Computed values

Crystal & Space group & System & Method & Remark & Result \\
\hline
scandium telluride Sc₂Te & - & (100) slab, about 8 Å thick, with hafnium in place of the outermost scandium & vdW-DF3-opt1 & - & near-Fermi-level density of states (DOS, window half-width ≈ 0.2 eV) 1.394 states/eV per atom \\
intermetallic La₂Rh₄GaSn₃ & P4̄m2 & neutral missing rhodium atom (site 2 of 3), 30-site supercell, all Δμ = 0 relative to the elemental phases & HSE & doubtful: it includes the strain energy of another functional's geometry & ΔEf 1.37 eV \\
Ga₂Al₂N₃As & P1 & silicon-on-arsenic substitution (next to 1 Al and 3 Ga), 1 in every 4 substituted & SOGGA & - & near-Fermi-level density of states (DOS, window half-width ≈ 0.4 eV) 0.050 states/eV per atom \\
thortveitite (scandium disilicate) & C2/m & bromine-on-oxygen substitution (site 3 of 3), 1 in every 21 substituted & MACE-MPA-0 (machine-learned potential) & - & energy of substitution 4.66 eV \\
tetragonal Ba-122 (101) surface & - & d_slab = 3.7 Å & GGA-PBEsol & - & surface formation energy 1.10 J m-2 \\
In3GaAl4P8 & P3m1 & Si substituting for Ga, 1 in 4 & r²SCAN & - & lattice parameter along the a axis 3.977 Å; lattice parameter c 26.11 Å; average nearest-neighbor distance at the 4-coordinate dopant site 2.322 Å; relative change in volume per atom -0.156 % \\
intermetallic CaScAu₄Al₂ & R3̄m & neutral missing calcium atom, 32-site supercell, all Δμ = 0 relative to the elemental phases & r2SCAN+SOC & doubtful: it includes the strain energy of another functional's geometry & ΔEf 2.66 eV \\
Al2BiSbO8 & Cmmm & neutral Sb-on-Al antisite, 24-atom cell, from the pure elements & BEEF-vdW & - & ΔEf 4.63 eV \\